Computed values

Task: estimate the HSE06 result for Oᵢ in alpha-AlF₃ in R3̄c.
Answer: distance from the O atom to its nearest neighbour, F (charge +1) 1.29 Å, distance from the O atom to its nearest neighbour, F (charge 0) 1.40 Å and distance from the O atom to its nearest neighbour, Al (charge -1) 1.73 Å

Q: What does r2SCAN give for Oᵢ in fluorite CaF₂ (remark: this charge state isn't settled)?
A: The distance from the O atom to its nearest neighbour, F (charge +2) is 1.64 Å.